Relaxed structures from a DFT study of the reaction O-Al(OMe)2* + H2O → O-Al(OH)(OMe)* + MeOH (co-reactant's ligand exchange; following O-H* + Al(OMe)3 → O-Al(OMe)2* + MeOH; the grafted Al is bonded to one O and two OH of the surface) on hydroxylated α-Al2O3(0001), with 15.3 bridging OH per nm²

They can include metastable forms, forms that only their symmetry keeps from distorting, and reference structures, such as a clean host or a free molecule. Many lattices were held, and may come from another functional. Learned potentials proposed many of the starting structures, and made any amorphous part.

A slab (50 Al, 2 C, 28 H and 87 O atoms), relaxed in r2SCAN+rVV10 with the first 35 atoms held:
167
Lattice="12.5758 0 0 -6.2879 10.891 0 0 0 25" pbc="T T F"
Al 0.001 0 6
Al 8.085 1.556 6
Al 3.594 3.112 6
Al -0.897 4.668 6
Al 7.187 6.224 6
Al 2.696 7.78 6
Al -1.796 9.335 6
O 11.002 0.59 6.137
O 1.299 1.069 6.137
O 3.871 1.453 6.137
O 6.511 2.146 6.137
O 9.383 2.625 6.137
O -0.621 3.009 6.137
O 2.019 3.702 6.137
O 4.892 4.181 6.137
O 7.464 4.565 6.137
O -2.472 5.258 6.137
O 0.401 5.737 6.137
O 2.972 6.121 6.137
O 5.612 6.814 6.137
O -4.091 7.293 6.137
O -1.519 7.677 6.137
O 1.121 8.369 6.137
O 3.994 8.848 6.137
O 6.565 9.233 6.137
O -3.37 9.925 6.137
O -0.498 10.404 6.137
O 2.074 10.788 6.137
Al 5.39 1.038 7.002
Al 0.899 2.594 7.002
Al 8.984 4.149 7.002
Al 4.492 5.705 7.002
Al 0.001 7.261 7.002
Al -4.49 8.817 7.002
Al 3.594 10.373 7.002
Al 2.695 0.52 7.278
Al 10.781 2.076 7.28
Al 6.288 3.63 7.277
Al 1.797 5.186 7.279
Al -2.692 6.742 7.28
Al 5.39 8.301 7.277
Al 0.898 9.854 7.276
O 4.277 0.062 8.277
O 6.789 0.555 8.271
O 9.599 0.933 8.275
O -0.215 1.625 8.278
O 2.296 2.115 8.274
O 5.107 2.487 8.273
O 7.866 3.182 8.286
O 10.379 3.673 8.278
O 0.615 4.045 8.277
O 3.378 4.736 8.275
O 5.892 5.233 8.278
O 8.695 5.597 8.285
O -1.114 6.288 8.281
O 1.398 6.781 8.273
O 4.211 7.156 8.279
O 6.967 7.847 8.282
O -3.094 8.336 8.277
O -0.282 8.708 8.274
O 2.483 9.402 8.277
O 4.992 9.895 8.278
O -4.773 10.267 8.277
Al 8.088 1.547 9.146
Al 3.591 3.109 9.15
Al 7.184 6.229 9.145
Al 2.692 7.778 9.139
Al 0.004 0.007 9.154
Al -0.893 4.665 9.155
Al -1.791 9.328 9.151
Al 5.377 1.024 9.599
Al 0.899 2.597 9.614
Al 8.98 4.152 9.609
Al 4.479 5.711 9.604
Al 0.001 7.255 9.61
Al -4.486 8.826 9.604
Al 3.596 10.374 9.609
O 6.7 2.011 10.44
O 4.715 4.086 10.438
O 1.308 8.263 10.449
O 8.368 0.121 10.461
O 11.187 0.485 10.459
O 1.111 0.964 10.465
O 3.868 1.679 10.45
O 9.191 2.523 10.464
O -0.624 3.237 10.462
O 2.207 3.593 10.461
O 7.436 4.795 10.488
O -2.292 5.149 10.467
O 0.219 5.631 10.473
O 2.966 6.35 10.457
O 5.787 6.701 10.496
O 8.299 7.185 10.456
O -1.518 7.901 10.458
O 3.813 8.732 10.461
O 6.567 9.461 10.452
O -3.181 9.815 10.463
O -0.679 10.295 10.459
Al 6.27 3.572 11.308
Al 2.697 0.522 11.395
Al 10.782 2.079 11.388
Al 1.815 5.175 11.431
Al -2.682 6.746 11.388
Al 5.403 8.323 11.367
Al 0.91 9.853 11.387
Al 12.546 0.022 11.731
Al 8.064 1.585 11.722
Al 3.564 3.143 11.723
Al -0.916 4.692 11.723
Al 7.186 6.263 11.709
Al 2.665 7.782 11.685
Al -1.809 9.365 11.719
O 5.134 2.709 12.525
O 6.947 0.446 12.598
O 9.597 1.12 12.569
O -0.432 1.542 12.626
O 2.45 1.992 12.6
O 7.636 3.15 12.58
O -2.055 3.564 12.597
H 8.413 3.739 12.586
O 0.61 4.213 12.581
O 3.186 4.665 12.591
O 8.701 5.774 12.568
O -1.323 6.214 12.625
O 1.551 6.683 12.607
H -0.566 6.827 12.645
O 4.236 7.283 12.619
O 6.807 7.8 12.594
O -2.939 8.229 12.595
H 7.544 8.443 12.583
O -0.267 8.885 12.56
O 2.299 9.303 12.606
O 5.116 9.768 12.567
H 3.046 9.928 12.617
O -4.772 10.43 12.56
O -2.213 10.883 12.619
H 4.82 0.619 12.653
H 0.324 2.155 12.661
O 6.033 5.25 12.792
H 2.824 1.734 13.448
H 5.222 3.083 13.436
H -1.683 3.292 13.44
H 6.538 4.713 13.429
H 4.185 7.811 13.434
H -2.568 7.957 13.439
H 7.306 0.19 13.451
H 9.778 1.35 13.481
H 0.787 4.475 13.486
H 8.862 6.024 13.48
H 1.888 6.55 13.504
H -0.094 9.121 13.473
H 5.326 9.558 13.497
H -4.624 10.647 13.482
Al 4.338 5.466 13.617
H 6.284 8.086 14.281
O 4.914 4.127 14.709
O 3.669 6.558 14.873
O 5.777 8.532 14.994
H 3.008 3.453 15.24
H 5.074 7.894 15.212
H 4.302 2.237 15.275
C 4.076 3.3 15.47
C 3.464 6.285 16.242
H 2.607 5.616 16.4
H 4.209 3.463 16.547
H 4.343 5.817 16.7
H 3.256 7.222 16.773

A slab (50 Al, 2 C, 28 H and 87 O atoms), relaxed in r2SCAN+rVV10 with the first 35 atoms held:
167
Lattice="12.5758 0 0 -6.2879 10.891 0 0 0 25" pbc="T T F"
Al 0.001 0 6
Al 8.085 1.556 6
Al 3.594 3.112 6
Al -0.897 4.668 6
Al 7.187 6.224 6
Al 2.696 7.78 6
Al -1.796 9.335 6
O 11.002 0.59 6.137
O 1.299 1.069 6.137
O 3.871 1.453 6.137
O 6.511 2.146 6.137
O 9.383 2.625 6.137
O -0.621 3.009 6.137
O 2.019 3.702 6.137
O 4.892 4.181 6.137
O 7.464 4.565 6.137
O -2.472 5.258 6.137
O 0.401 5.737 6.137
O 2.972 6.121 6.137
O 5.612 6.814 6.137
O -4.091 7.293 6.137
O -1.519 7.677 6.137
O 1.121 8.369 6.137
O 3.994 8.848 6.137
O 6.565 9.233 6.137
O -3.37 9.925 6.137
O -0.498 10.404 6.137
O 2.074 10.788 6.137
Al 5.39 1.038 7.002
Al 0.899 2.594 7.002
Al 8.984 4.149 7.002
Al 4.492 5.705 7.002
Al 0.001 7.261 7.002
Al -4.49 8.817 7.002
Al 3.594 10.373 7.002
Al 2.696 0.52 7.279
Al 10.781 2.076 7.279
Al 6.287 3.631 7.278
Al 1.796 5.186 7.279
Al -2.693 6.742 7.28
Al 5.39 8.3 7.277
Al 0.897 9.853 7.277
O 4.277 0.064 8.279
O 6.789 0.557 8.273
O 9.6 0.932 8.276
O -0.215 1.625 8.278
O 2.297 2.115 8.274
O 5.108 2.487 8.275
O 7.866 3.182 8.285
O 10.379 3.672 8.277
O 0.615 4.044 8.277
O 3.379 4.735 8.277
O 5.89 5.231 8.277
O 8.694 5.597 8.285
O -1.114 6.288 8.28
O 1.396 6.78 8.272
O 4.21 7.157 8.277
O 6.967 7.847 8.282
O -3.095 8.337 8.277
O -0.283 8.709 8.275
O 2.483 9.402 8.277
O 4.993 9.896 8.277
O -4.772 10.268 8.275
Al 0.006 0.005 9.149
Al 8.088 1.55 9.144
Al 7.182 6.226 9.149
Al 2.692 7.777 9.137
Al 3.594 3.109 9.151
Al -0.896 4.666 9.155
Al -1.792 9.329 9.154
Al 5.382 1.028 9.602
Al 0.9 2.6 9.611
Al 8.977 4.154 9.61
Al 4.479 5.707 9.605
Al -0.003 7.255 9.612
Al -4.486 8.822 9.606
Al 3.596 10.373 9.606
O 4.72 4.084 10.449
O 1.307 8.264 10.446
O 8.365 0.118 10.457
O 11.188 0.48 10.464
O 1.113 0.967 10.462
O 3.872 1.681 10.454
O 6.699 2.017 10.453
O 9.195 2.519 10.459
O -0.622 3.236 10.462
O 2.208 3.592 10.459
O 7.432 4.791 10.489
O -2.292 5.148 10.464
O 0.219 5.63 10.471
O 2.964 6.351 10.452
O 5.784 6.701 10.483
O 8.295 7.183 10.457
O -1.521 7.9 10.461
O 3.815 8.739 10.465
O 6.568 9.465 10.451
O -3.182 9.816 10.464
O -0.681 10.295 10.461
Al 6.275 3.586 11.346
Al 2.702 0.523 11.389
Al 10.786 2.079 11.386
Al 1.815 5.176 11.43
Al -2.691 6.743 11.4
Al 5.406 8.317 11.363
Al 0.904 9.849 11.385
Al 12.555 0.028 11.72
Al 8.073 1.565 11.71
Al 3.568 3.144 11.721
Al -0.916 4.695 11.721
Al 7.172 6.275 11.715
Al 2.661 7.783 11.682
Al -1.813 9.357 11.724
H 8.447 3.731 12.517
O 6.951 0.445 12.601
O 9.608 1.103 12.559
O -0.429 1.544 12.625
O 2.453 1.993 12.599
O 5.132 2.709 12.553
O 7.679 3.129 12.576
O 10.517 3.564 12.592
O 0.609 4.212 12.583
O 3.189 4.666 12.583
O 8.693 5.774 12.552
O -1.325 6.212 12.624
O 1.552 6.682 12.606
H -0.57 6.827 12.647
O 4.231 7.29 12.595
O 6.77 7.8 12.598
O -2.949 8.23 12.593
H 7.523 8.418 12.629
O -0.267 8.883 12.558
O 2.293 9.303 12.607
O 5.135 9.768 12.599
H 3.038 9.929 12.627
O -4.77 10.437 12.563
O -2.214 10.881 12.622
H 4.822 0.612 12.657
H 0.322 2.164 12.661
O 6.029 5.238 12.785
H 7.316 0.167 13.445
H 2.834 1.737 13.444
H -1.702 3.305 13.446
H 5.538 9.478 13.424
H 9.803 1.311 13.473
H 5.188 3.086 13.46
H 0.778 4.497 13.482
H 6.618 4.951 13.536
H 8.824 5.869 13.498
H 1.895 6.558 13.504
H 4.162 7.752 13.453
H -2.622 7.944 13.45
H -0.089 9.093 13.475
H -4.6 10.694 13.47
Al 4.333 5.499 13.59
H 7.653 3.66 14.405
O 4.824 4.158 14.765
O 3.617 6.59 14.808
O 7.449 4.417 14.983
H 2.835 3.722 15.215
H 6.514 4.248 15.243
H 3.976 2.368 15.356
C 3.861 3.453 15.509
C 3.598 6.511 16.209
H 3.963 3.643 16.585
H 2.719 5.96 16.572
H 4.491 6.012 16.606
H 3.556 7.52 16.639

A slab (50 Al, 2 C, 26 H and 86 O atoms), relaxed in r2SCAN+rVV10 with the first 35 atoms held:
164
Lattice="12.5758 0 0 -6.2879 10.891 0 0 0 25" pbc="T T F"
Al 0.001 0 6
Al 8.085 1.556 6
Al 3.594 3.112 6
Al -0.897 4.668 6
Al 7.187 6.224 6
Al 2.696 7.78 6
Al -1.796 9.335 6
O 11.002 0.59 6.137
O 1.299 1.069 6.137
O 3.871 1.453 6.137
O 6.511 2.146 6.137
O 9.383 2.625 6.137
O -0.621 3.009 6.137
O 2.019 3.702 6.137
O 4.892 4.181 6.137
O 7.464 4.565 6.137
O -2.472 5.258 6.137
O 0.401 5.737 6.137
O 2.972 6.121 6.137
O 5.612 6.814 6.137
O -4.091 7.293 6.137
O -1.519 7.677 6.137
O 1.121 8.369 6.137
O 3.994 8.848 6.137
O 6.565 9.233 6.137
O -3.37 9.925 6.137
O -0.498 10.404 6.137
O 2.074 10.788 6.137
Al 5.39 1.038 7.002
Al 0.899 2.594 7.002
Al 8.984 4.149 7.002
Al 4.492 5.705 7.002
Al 0.001 7.261 7.002
Al -4.49 8.817 7.002
Al 3.594 10.373 7.002
Al 2.696 0.52 7.278
Al 10.78 2.076 7.28
Al 6.287 3.63 7.278
Al 1.796 5.185 7.279
Al -2.692 6.742 7.279
Al 5.39 8.3 7.277
Al 0.897 9.854 7.278
O 4.277 0.064 8.278
O 6.789 0.557 8.274
O 9.599 0.932 8.279
O -0.217 1.623 8.279
O 2.296 2.114 8.273
O 5.106 2.486 8.272
O 7.866 3.181 8.284
O 10.379 3.672 8.278
O 0.613 4.043 8.275
O 3.377 4.737 8.275
O 5.89 5.232 8.275
O 8.697 5.599 8.28
O -1.114 6.289 8.28
O 1.398 6.78 8.274
O 4.21 7.158 8.278
O 6.969 7.847 8.281
O -3.093 8.338 8.277
O -0.282 8.71 8.274
O 2.485 9.402 8.281
O 4.992 9.894 8.281
O -4.772 10.267 8.275
Al 0.005 0.005 9.147
Al 7.186 6.225 9.141
Al 2.693 7.775 9.14
Al 8.086 1.552 9.151
Al 3.591 3.11 9.151
Al -0.896 4.666 9.156
Al -1.789 9.331 9.152
Al 5.382 1.033 9.604
Al 0.897 2.6 9.611
Al 8.977 4.152 9.611
Al 4.48 5.704 9.603
Al 0 7.254 9.611
Al -4.482 8.823 9.601
Al 3.592 10.374 9.611
O 4.712 4.075 10.435
O 1.309 8.268 10.444
O 8.363 0.122 10.463
O 11.185 0.477 10.471
O 1.11 0.965 10.461
O 3.869 1.678 10.456
O 6.692 2.026 10.455
O 9.191 2.522 10.464
O -0.626 3.233 10.463
O 2.203 3.59 10.455
O 7.442 4.798 10.474
O -2.293 5.147 10.466
O 0.215 5.627 10.466
O 2.974 6.355 10.46
O 5.785 6.706 10.477
O 8.299 7.187 10.455
O -1.519 7.902 10.457
O 3.818 8.738 10.484
O 6.573 9.466 10.451
O -3.183 9.814 10.464
O -0.682 10.297 10.46
Al 5.422 8.317 11.347
Al 2.7 0.52 11.388
Al 10.777 2.079 11.391
Al 6.264 3.606 11.35
Al 1.808 5.175 11.431
Al -2.684 6.743 11.387
Al 0.902 9.855 11.386
Al 12.555 0.033 11.717
Al 8.056 1.591 11.724
Al 3.561 3.138 11.72
Al -0.916 4.689 11.725
Al 7.181 6.263 11.701
Al 2.647 7.779 11.688
Al -1.812 9.359 11.721
O 6.941 0.445 12.595
O 9.594 1.107 12.569
O -0.433 1.541 12.628
O 2.444 1.985 12.598
O 5.113 2.707 12.57
O 7.636 3.141 12.592
O 10.518 3.559 12.598
H 8.4 3.745 12.614
O 0.605 4.209 12.587
O 3.182 4.652 12.568
O 8.694 5.769 12.563
O -1.326 6.212 12.622
O 1.543 6.674 12.591
H -0.557 6.812 12.646
O 6.774 7.782 12.601
O -2.943 8.224 12.598
H 7.53 8.398 12.632
O -0.268 8.884 12.555
O 2.294 9.302 12.617
O 5.153 9.754 12.614
H 3.02 9.951 12.628
O -4.775 10.432 12.566
O -2.218 10.878 12.621
H 4.816 0.611 12.661
H 0.314 2.166 12.666
O 5.986 5.208 12.659
O 4.237 7.302 12.665
H 2.838 1.733 13.438
H -1.679 3.295 13.442
H 6.417 4.797 13.433
H -2.562 7.942 13.435
H 4.201 7.934 13.398
H 5.621 9.481 13.411
H 7.285 0.19 13.454
H 9.771 1.354 13.478
H 5.224 3.065 13.471
H 0.8 4.499 13.48
H 8.855 6.004 13.478
H 1.9 6.529 13.499
H -0.085 9.091 13.472
H -4.601 10.712 13.465
Al 4.253 5.542 13.591
O 5.108 4.479 14.764
O 3.102 6.297 14.755
H 3.355 8.33 15.161
C 3.403 7.332 15.642
H 3.562 3.606 15.855
C 4.562 4.047 15.986
H 4.407 7.228 16.087
H 5.216 3.289 16.434
H 2.684 7.359 16.471
H 4.458 4.87 16.705

A slab (50 Al, 1 C, 24 H and 86 O atoms), relaxed in r2SCAN+rVV10 with the first 35 atoms held:
161
Lattice="12.5758 0 0 -6.2879 10.891 0 0 0 25" pbc="T T F"
Al 0.001 0 6
Al 8.085 1.556 6
Al 3.594 3.112 6
Al -0.897 4.668 6
Al 7.187 6.224 6
Al 2.696 7.78 6
Al -1.796 9.335 6
O 11.002 0.59 6.137
O 1.299 1.069 6.137
O 3.871 1.453 6.137
O 6.511 2.146 6.137
O 9.383 2.625 6.137
O -0.621 3.009 6.137
O 2.019 3.702 6.137
O 4.892 4.181 6.137
O 7.464 4.565 6.137
O -2.472 5.258 6.137
O 0.401 5.737 6.137
O 2.972 6.121 6.137
O 5.612 6.814 6.137
O -4.091 7.293 6.137
O -1.519 7.677 6.137
O 1.121 8.369 6.137
O 3.994 8.848 6.137
O 6.565 9.233 6.137
O -3.37 9.925 6.137
O -0.498 10.404 6.137
O 2.074 10.788 6.137
Al 5.39 1.038 7.002
Al 0.899 2.594 7.002
Al 8.984 4.149 7.002
Al 4.492 5.705 7.002
Al 0.001 7.261 7.002
Al -4.49 8.817 7.002
Al 3.594 10.373 7.002
Al 2.696 0.52 7.278
Al 10.781 2.076 7.28
Al 6.288 3.63 7.277
Al 1.797 5.186 7.279
Al -2.692 6.742 7.28
Al 5.39 8.3 7.277
Al 0.898 9.854 7.277
O 4.277 0.063 8.277
O 6.789 0.557 8.272
O 9.6 0.933 8.277
O -0.216 1.624 8.279
O 2.295 2.114 8.272
O 5.106 2.486 8.272
O 7.866 3.182 8.285
O 10.379 3.673 8.278
O 0.614 4.044 8.276
O 3.377 4.736 8.275
O 5.891 5.233 8.275
O 8.696 5.598 8.283
O -1.114 6.289 8.281
O 1.398 6.781 8.273
O 4.211 7.157 8.278
O 6.968 7.847 8.282
O -3.094 8.338 8.277
O -0.282 8.709 8.274
O 2.484 9.402 8.279
O 4.992 9.895 8.279
O -4.772 10.268 8.276
Al 0.004 0.005 9.149
Al 8.087 1.55 9.149
Al 3.591 3.109 9.149
Al 7.184 6.226 9.145
Al 2.693 7.777 9.14
Al -0.894 4.666 9.155
Al -1.789 9.33 9.151
Al 5.381 1.029 9.601
Al 0.898 2.599 9.611
Al 8.978 4.153 9.61
Al 4.479 5.707 9.603
Al 0.001 7.255 9.611
Al -4.485 8.825 9.603
Al 3.593 10.374 9.61
O 6.696 2.021 10.448
O 4.715 4.08 10.434
O 1.309 8.266 10.447
O 8.365 0.124 10.461
O 11.186 0.479 10.469
O 1.111 0.966 10.462
O 3.869 1.677 10.451
O 9.192 2.524 10.464
O -0.624 3.235 10.462
O 2.205 3.59 10.456
O 7.44 4.798 10.482
O -2.292 5.148 10.466
O 0.219 5.629 10.471
O 2.968 6.353 10.456
O 5.785 6.702 10.485
O 8.299 7.187 10.456
O -1.518 7.901 10.458
O 3.817 8.738 10.473
O 6.57 9.464 10.452
O -3.182 9.814 10.464
O -0.68 10.296 10.459
Al 6.267 3.59 11.333
Al 2.701 0.521 11.386
Al 10.779 2.079 11.389
Al 1.815 5.175 11.431
Al -2.684 6.745 11.386
Al 5.411 8.317 11.363
Al 0.906 9.855 11.387
Al 12.555 0.03 11.719
Al 8.059 1.588 11.723
Al 3.564 3.139 11.718
Al -0.915 4.692 11.723
Al 7.183 6.27 11.707
Al 2.657 7.783 11.688
Al -1.81 9.362 11.72
O 5.121 2.704 12.548
O 6.942 0.448 12.595
O 9.596 1.113 12.569
O -0.43 1.542 12.628
O 2.449 1.987 12.601
O 7.639 3.145 12.588
O -2.054 3.562 12.598
H 8.409 3.742 12.599
O 0.609 4.211 12.584
O 3.188 4.658 12.571
O 8.696 5.772 12.566
O -1.324 6.214 12.623
O 1.553 6.677 12.606
H -0.562 6.822 12.645
O 4.234 7.293 12.628
O 6.775 7.789 12.602
O -2.939 8.226 12.599
H 7.522 8.415 12.633
O -0.267 8.884 12.557
O 2.293 9.305 12.609
O 5.14 9.764 12.602
H 3.03 9.94 12.632
O -4.771 10.431 12.562
O -2.215 10.881 12.62
H 4.819 0.615 12.654
H 0.32 2.163 12.663
O 6.012 5.22 12.719
H 2.851 1.725 13.435
H -1.676 3.292 13.439
H 6.49 4.747 13.424
H -2.554 7.943 13.434
H 5.551 9.486 13.427
H 7.288 0.193 13.454
H 9.771 1.354 13.479
H 5.201 3.07 13.459
H 0.796 4.494 13.48
H 8.856 6.021 13.478
H 1.899 6.548 13.507
H 4.161 7.804 13.452
H -0.084 9.1 13.471
H -4.598 10.698 13.466
Al 4.311 5.511 13.585
O 4.997 4.264 14.718
O 3.435 6.509 14.787
H 3.22 3.598 15.581
H 3.406 6.197 15.692
C 4.291 3.744 15.807
H 4.703 2.769 16.1
H 4.355 4.396 16.694

A slab (50 Al, 1 C, 24 H and 86 O atoms), relaxed in r2SCAN+rVV10 with the first 35 atoms held:
161
Lattice="12.5758 0 0 -6.2879 10.891 0 0 0 25" pbc="T T F"
Al 0.001 0 6
Al 8.085 1.556 6
Al 3.594 3.112 6
Al -0.897 4.668 6
Al 7.187 6.224 6
Al 2.696 7.78 6
Al -1.796 9.335 6
O 11.002 0.59 6.137
O 1.299 1.069 6.137
O 3.871 1.453 6.137
O 6.511 2.146 6.137
O 9.383 2.625 6.137
O -0.621 3.009 6.137
O 2.019 3.702 6.137
O 4.892 4.181 6.137
O 7.464 4.565 6.137
O -2.472 5.258 6.137
O 0.401 5.737 6.137
O 2.972 6.121 6.137
O 5.612 6.814 6.137
O -4.091 7.293 6.137
O -1.519 7.677 6.137
O 1.121 8.369 6.137
O 3.994 8.848 6.137
O 6.565 9.233 6.137
O -3.37 9.925 6.137
O -0.498 10.404 6.137
O 2.074 10.788 6.137
Al 5.39 1.038 7.002
Al 0.899 2.594 7.002
Al 8.984 4.149 7.002
Al 4.492 5.705 7.002
Al 0.001 7.261 7.002
Al -4.49 8.817 7.002
Al 3.594 10.373 7.002
Al 2.696 0.52 7.278
Al 10.78 2.076 7.28
Al 6.287 3.63 7.278
Al 1.796 5.185 7.279
Al -2.692 6.742 7.279
Al 5.39 8.3 7.277
Al 0.897 9.854 7.278
O 4.276 0.064 8.278
O 6.789 0.557 8.274
O 9.599 0.932 8.278
O -0.217 1.624 8.279
O 2.295 2.114 8.273
O 5.106 2.486 8.273
O 7.866 3.182 8.284
O 10.379 3.672 8.278
O 0.614 4.043 8.276
O 3.377 4.736 8.277
O 5.89 5.232 8.276
O 8.697 5.599 8.281
O -1.114 6.289 8.28
O 1.397 6.78 8.273
O 4.21 7.158 8.278
O 6.968 7.847 8.282
O -3.094 8.338 8.276
O -0.282 8.71 8.273
O 2.485 9.402 8.28
O 4.991 9.894 8.28
O -4.773 10.267 8.276
Al 0.004 0.005 9.149
Al 7.185 6.225 9.141
Al 2.693 7.776 9.139
Al 8.086 1.551 9.15
Al 3.591 3.109 9.152
Al -0.895 4.666 9.155
Al -1.79 9.331 9.151
Al 5.381 1.032 9.603
Al 0.897 2.599 9.612
Al 8.977 4.152 9.61
Al 4.479 5.704 9.605
Al 0 7.255 9.61
Al -4.485 8.825 9.602
Al 3.592 10.374 9.611
O 4.713 4.076 10.439
O 1.309 8.267 10.444
O 8.364 0.123 10.461
O 11.185 0.477 10.469
O 1.11 0.964 10.462
O 3.869 1.678 10.455
O 6.694 2.025 10.453
O 9.191 2.522 10.464
O -0.626 3.234 10.463
O 2.203 3.589 10.458
O 7.442 4.798 10.475
O -2.292 5.148 10.465
O 0.217 5.629 10.47
O 2.97 6.353 10.458
O 5.783 6.705 10.482
O 8.299 7.188 10.455
O -1.519 7.901 10.457
O 3.817 8.737 10.479
O 6.57 9.463 10.453
O -3.183 9.813 10.463
O -0.682 10.296 10.459
Al 6.266 3.601 11.347
Al 2.7 0.52 11.387
Al 10.777 2.079 11.39
Al 1.813 5.174 11.432
Al -2.684 6.744 11.386
Al 5.413 8.316 11.361
Al 0.905 9.855 11.385
Al 12.554 0.029 11.718
Al 8.058 1.589 11.723
Al 3.562 3.14 11.724
Al -0.917 4.69 11.722
Al 7.182 6.266 11.7
Al 2.652 7.781 11.685
Al -1.811 9.36 11.72
O 6.94 0.447 12.594
O 9.595 1.11 12.568
O -0.432 1.541 12.628
O 2.446 1.985 12.601
O 5.116 2.702 12.562
O 7.64 3.142 12.591
O -2.056 3.561 12.598
H 8.407 3.742 12.609
O 0.606 4.209 12.585
O 3.186 4.657 12.574
O 8.695 5.771 12.563
O -1.325 6.212 12.623
O 1.548 6.676 12.601
H -0.561 6.817 12.644
O 6.773 7.782 12.603
O -2.942 8.224 12.598
H 7.523 8.404 12.635
O -0.267 8.883 12.555
O 2.292 9.303 12.61
O 5.143 9.76 12.605
H 3.027 9.941 12.63
O -4.773 10.43 12.564
O -2.217 10.878 12.62
H 4.817 0.612 12.655
H 0.318 2.163 12.663
O 5.999 5.205 12.674
O 4.229 7.292 12.651
H 2.846 1.73 13.438
H -1.678 3.293 13.44
H 6.452 4.778 13.424
H -2.559 7.943 13.434
H 5.568 9.482 13.422
H 7.286 0.192 13.453
H 9.771 1.351 13.478
H 5.215 3.021 13.479
H 0.789 4.505 13.479
H 8.857 6.015 13.475
H 1.924 6.553 13.497
H 4.137 7.833 13.454
H -0.079 9.092 13.47
H -4.6 10.705 13.466
Al 4.29 5.53 13.59
O 5.064 4.388 14.749
O 3.308 6.489 14.764
H 4.724 4.306 15.639
H 2.532 5.083 16.097
C 2.971 6.095 16.064
H 2.23 6.786 16.487
H 3.841 6.101 16.738

A slab (50 Al, 1 C, 24 H and 86 O atoms), relaxed in r2SCAN+rVV10 with the first 35 atoms held:
161
Lattice="12.5758 0 0 -6.2879 10.891 0 0 0 25" pbc="T T F"
Al 0.001 0 6
Al 8.085 1.556 6
Al 3.594 3.112 6
Al -0.897 4.668 6
Al 7.187 6.224 6
Al 2.696 7.78 6
Al -1.796 9.335 6
O 11.002 0.59 6.137
O 1.299 1.069 6.137
O 3.871 1.453 6.137
O 6.511 2.146 6.137
O 9.383 2.625 6.137
O -0.621 3.009 6.137
O 2.019 3.702 6.137
O 4.892 4.181 6.137
O 7.464 4.565 6.137
O -2.472 5.258 6.137
O 0.401 5.737 6.137
O 2.972 6.121 6.137
O 5.612 6.814 6.137
O -4.091 7.293 6.137
O -1.519 7.677 6.137
O 1.121 8.369 6.137
O 3.994 8.848 6.137
O 6.565 9.233 6.137
O -3.37 9.925 6.137
O -0.498 10.404 6.137
O 2.074 10.788 6.137
Al 5.39 1.038 7.002
Al 0.899 2.594 7.002
Al 8.984 4.149 7.002
Al 4.492 5.705 7.002
Al 0.001 7.261 7.002
Al -4.49 8.817 7.002
Al 3.594 10.373 7.002
Al 2.696 0.519 7.278
Al 10.781 2.076 7.28
Al 6.288 3.63 7.278
Al 1.796 5.186 7.278
Al -2.693 6.743 7.281
Al 5.391 8.3 7.277
Al 0.897 9.853 7.278
O 4.278 0.063 8.28
O 6.789 0.557 8.276
O 9.599 0.935 8.28
O -0.217 1.624 8.279
O 2.296 2.114 8.272
O 5.107 2.486 8.275
O 7.866 3.178 8.284
O 10.377 3.67 8.28
O 0.613 4.043 8.274
O 3.377 4.737 8.276
O 5.89 5.23 8.275
O 8.694 5.595 8.282
O -1.113 6.289 8.278
O 1.399 6.782 8.271
O 4.211 7.158 8.276
O 6.967 7.848 8.278
O -3.093 8.338 8.275
O -0.281 8.711 8.275
O 2.486 9.404 8.281
O 4.992 9.897 8.28
O -4.772 10.268 8.274
Al 0.007 0.005 9.149
Al 8.085 1.552 9.145
Al 3.59 3.109 9.147
Al 7.183 6.226 9.145
Al 2.694 7.776 9.137
Al -0.896 4.667 9.152
Al -1.791 9.329 9.158
Al 5.378 1.028 9.604
Al 0.896 2.599 9.609
Al 8.977 4.155 9.614
Al 4.484 5.706 9.602
Al -0.001 7.258 9.611
Al -4.482 8.821 9.603
Al 3.599 10.375 9.611
O 4.708 4.076 10.439
O 8.299 7.182 10.445
O 1.312 8.268 10.445
O 6.571 9.467 10.448
O 8.367 0.124 10.462
O 11.184 0.485 10.472
O 1.109 0.967 10.461
O 3.867 1.677 10.457
O 6.691 2.021 10.463
O 9.181 2.529 10.478
O -0.623 3.237 10.462
O 2.202 3.591 10.453
O 7.436 4.773 10.48
O -2.286 5.149 10.462
O 0.23 5.63 10.459
O 2.975 6.355 10.456
O 5.79 6.697 10.477
O -1.518 7.903 10.459
O 3.824 8.737 10.478
O -3.181 9.814 10.464
O -0.681 10.299 10.466
Al 6.249 3.599 11.342
Al 2.697 0.514 11.387
Al 10.781 2.095 11.397
Al 1.82 5.181 11.426
Al -2.686 6.74 11.41
Al 5.43 8.309 11.356
Al 0.902 9.854 11.382
Al 12.55 0.034 11.72
Al 8.077 1.581 11.709
Al 3.545 3.135 11.715
Al -0.894 4.705 11.713
Al 7.216 6.255 11.704
Al 2.661 7.786 11.682
Al -1.816 9.348 11.735
O 6.969 0.445 12.624
O 9.607 1.118 12.573
O -0.435 1.55 12.629
O 2.436 1.984 12.599
O 5.087 2.71 12.585
O 7.621 3.117 12.621
O -2.056 3.597 12.586
O 0.62 4.212 12.58
O 3.192 4.658 12.569
O 8.714 5.818 12.6
O -1.295 6.223 12.604
O 1.56 6.681 12.599
H -0.54 6.837 12.626
O 4.235 7.292 12.649
O 6.781 7.776 12.587
O -2.963 8.222 12.579
H 7.542 8.383 12.636
O -0.26 8.889 12.554
O 2.302 9.308 12.609
O 5.149 9.755 12.606
H 3.047 9.935 12.621
O -4.778 10.435 12.562
O -2.223 10.874 12.626
H 4.811 0.607 12.668
H 0.317 2.169 12.67
H 8.943 4.879 12.69
O 6.006 5.214 12.671
H 7.387 0.105 13.422
H 2.836 1.725 13.434
H 7.174 2.852 13.432
H 6.493 4.892 13.449
H 4.155 7.838 13.449
H -2.732 7.863 13.441
H 5.588 9.473 13.415
H 9.806 1.358 13.479
H 5.091 3.1 13.488
H -1.723 3.365 13.457
H 0.791 4.515 13.473
H 1.927 6.553 13.496
H -0.091 9.071 13.479
H -4.6 10.694 13.467
Al 4.299 5.535 13.575
O 5.073 4.349 14.719
O 3.35 6.479 14.777
H 4.714 4.249 15.6
H 2.563 5.058 16.087
C 3.016 6.065 16.071
H 2.287 6.755 16.514
H 3.892 6.046 16.739
